F6 In1 Mo1 (R3̄, rhombohedral), W-for-Mo substitution, 1/4 substitution by r²SCAN (remark: doubtful: it relaxed to a cell whose proportions differ from the given one's by over 8%) => ΔE_sub 1.58 eV
Li2TlAsS4 (I-42m) by GGA-PBEsol (remark: doubtful) => direction-averaged hole mass mh (harmonic mean) 0.697 m0
C15 TiCo₂, Mg-for-Co substitution, 1/16 substitution by GGA-PBEsol => electronic density of states near the Fermi level (within about 0.4 eV) 1.387 states/eV per atom
Pb3Hf2SnO9 (P3m1), Sb substituting for Pb (site 3 of 3), 1 in 9 by WC (remark: doubtful: it includes the strain energy of another functional's geometry) => ΔE_sub 2.29 eV